gas-phase ion-pair formation e⁻ + AlMeEt → AlEt⁺ + CH3⁻ + e⁻ | PBE0-D3(BJ)//ωB97X-D3(BJ) (remark: not checked against measurements) | thermochemical threshold at 0 K 9.42 eV
gas-phase ion-pair dissociation e⁻ + Si(O)HBr → SiOBr⁺ + H⁻ + e⁻ | PBE0-D3(BJ)//ωB97X-D3(BJ) (remark: not checked against measurements) | thermochemical threshold at 0 K 11.90 eV
the gas-phase dissociative ionization e⁻ + HCl → Cl⁺ + H + 2 e⁻ | ωB97M-V//ωB97X-D3(BJ) (remark: not checked against measurements) | thermochemical threshold at 0 K 17.38 eV
electron-impact cracking of H2CS gas to HCS⁺ + H + 2e⁻ | B2GP-PLYP-D3(BJ)//ωB97X-D3(BJ) (remark: not checked against measurements) | thermochemical threshold at 0 K 11.38 eV